compound  symmetry  system  theory  remark  result
Al4C2Ge  R3m  at 3 GPa  PBE  -  N(E_F) 0.245 states/eV per atom
orthorhombic VScSiGe  Pmc21, No. 26  -1.6% biaxial strain in the (100) plane  rVV10  -  density of states N(E) averaged over approximately E_F ± 0.2 eV 0.375 states/eV per atom
Hf3Ta5Si8  Pm  -  WC  -  V/N 16 A^3/atom
orthorhombic VWSe4  Cmmm, No. 65  -  PBE  -  density of states N(E) averaged over approximately E_F ± 0.2 eV 0.856 states/eV per atom; electron spin polarization in an energy window around E_F 13.11 %; largest local magnetic moment (spin contribution) 0.751 μB
Pb2BiTaO6  Amm2  -  PBEsol  -  hole conductivity effective mass (directional harmonic mean) 0.599 mₑ
GeSb2Se4  -  two-dimensional crystal  LDA  doubtful  electron affinity (EA) 5.0 eV
tetragonal Sn2LaKO6  P4/mmm, No. 123  -  PBEsol  -  compression modulus 157 GPa
tetragonal AlGaIn2Sb4  P-4m2, No. 115  -  r2SCAN  -  a 4.492 angstrom; c-axis length 12.72 angstrom; calculated density 5.261 g/cm^3; average nearest-neighbor distance ⟨d_NN⟩ 2.722 angstrom